A W substitutional on Cr (W(Cr)) in tetragonal Hf2TiCrN4 in #119 (1 of 4 replaced) was studied in r²SCAN+rVV10 (remark: doubtful: it includes the strain energy of another functional's geometry), where its substitution energy equals 1.6 eV.
A Br substitutional on Te (Br(Te)) in cubic CuSbTe in #198 (1 of 8 replaced) was studied in DFT (PBEsol), where its substitution energy equals 0.0 eV.
Within hybrid DFT (HSE06), a Cd substitutional on Ag (Cd(Ag)) (next to 2 Ag, 4 Cu, 2 In and 3 Sn) in monoclinic Ag3Cu2InSn2 in #6 (1 of 12 replaced) is found to have a substitution energy of 0.2 eV.
Within hybrid DFT (HSE06), an In substitutional on Tl (In(Tl)) (site 1 of 2) in orthorhombic FrTl3I4 in #65 (1 of 12 replaced) is found to have a substitution energy of 0.5 eV.
A S substitutional on N (S(N)) (next to 3 Hf and 3 Zr) in rhombohedral Hf3Zr4TiN8 in #166 (1 of 16 replaced) was studied in SevenNet-0 (machine-learned potential), where its substitution energy equals 2.2 eV.
An In substitutional on Ga (In(Ga)) in hexagonal MgAu2Ga in #194 (1 of 8 replaced) was studied in PET-MAD-S 1.6 (machine-learned potential), where its substitution energy equals 0.1 eV.
Within DFT (r2SCAN), a substitutional Ti impurity (Ti(Si)) in BC8 silicon (1 of 64 replaced) is found to have a substitution energy of 0.9 eV.
Bi substituting for Ta (next to 4 S and 2 Se) in Ta3MoS6Se2 in Imm2 (1 in 6) was studied in optB88-vdW (remark: doubtful: it includes the strain energy of another functional's geometry), where its substitution energy equals 4.9 eV.
S substituting for Te (next to 1 Cd, 2 Hg and 1 Mg) in MgCd2HgTe4 in Pm (1 in 16) was studied in PET-MAD-S 1.6+D3(BJ) (machine-learned potential), where its substitution energy equals -0.3 eV.
A Nb substitutional on Al (Nb(Al)) (site 2 of 3) in hexagonal MoAl5 in #182 (1 of 40 replaced) was studied in hybrid DFT (HSE06), where its substitution energy equals 0.7 eV.
Ta substituting for In in chalcopyrite CuInS2 in I-42d (1 in 8) was studied in DFT (r2SCAN), where its substitution energy equals 1.0 eV.
Within DFT (r2SCAN), an As substitutional on Te (As(Te)) (site 2 of 3) in monoclinic Cd2ZnTe3 in #9 (1 of 18 replaced) (remark: doubtful) is found to have a substitution energy of 1.5 eV.
A Zn substitutional on Na (Zn(Na)) in monoclinic sodium yttrium pyrophosphate (NaYP2O7) in #4 (1 of 4 replaced) was studied in DFT (r2SCAN) (remark: doubtful: it includes the strain energy of another functional's geometry), where its substitution energy equals 4.1 eV.
Within DFT (LDA), a B substitutional on C (B(C)) (5-fold site) in calcium carbide-III in #12 (1 of 16 replaced) (remark: doubtful: it includes the strain energy of another functional's geometry) is found to have a substitution energy of 2.5 eV.
Al substituting for Ga in Hf2GaAs3 in P-4m2 (1 in 8) was studied in AM05 (remark: doubtful: it includes the strain energy of another functional's geometry), where its substitution energy equals 0.1 eV.
Hf substituting for Ti in TiTa2Sb in P42/mmc (1 in 8) was studied in hybrid DFT (HSE06) (remark: doubtful: it includes the strain energy of another functional's geometry), where its substitution energy equals 0.2 eV.
A Co substitutional on Ti (Co(Ti)) in Ti2AlC MAX phase (1 of 16 replaced) was studied in hybrid DFT (HSE06), where its substitution energy equals 3.3 eV.
A Zr substitutional on Rh (Zr(Rh)) in tetragonal RhSn2 in #140 (1 of 8 replaced) was studied in DFT (r2SCAN) (remark: doubtful), where its substitution energy equals 0.7 eV.
An Al substitutional on In (Al(In)) in orthorhombic MgAg2InF7 in #74 (1 of 4 replaced) was studied in hybrid DFT (HSE06) (remark: doubtful: it includes the strain energy of another functional's geometry), where its substitution energy equals -4.3 eV.
S substituting for Se (5-fold site) in La4MnOSe6 in P63mc (1 in 12) was studied in DFT (r2SCAN), where its substitution energy equals -0.3 eV.
Sc substituting for Ca in Ca4GeP in P4/mmm (1 in 16) was studied in r²SCAN+SOC (remark: doubtful: it includes the strain energy of another functional's geometry), where its substitution energy equals 0.6 eV.
Within optB88-vdW, a Pb substitutional on In (Pb(In)) (site 3 of 3) in orthorhombic In3N2P in #36 (1 of 12 replaced) (remark: doubtful: it includes the strain energy of another functional's geometry) is found to have a substitution energy of 1.4 eV.
Within rVV10, a P substitutional on S (P(S)) (next to 3 W) in monoclinic WMoS2Te2 in #11 (1 of 8 replaced) is found to have a substitution energy of 1.5 eV.
Within vdW-DF3-opt1, a Te substitutional on S (Te(S)) in hexagonal ScInS2 in #194 (1 of 16 replaced) (remark: doubtful: it includes the strain energy of another functional's geometry) is found to have a substitution energy of 1.6 eV.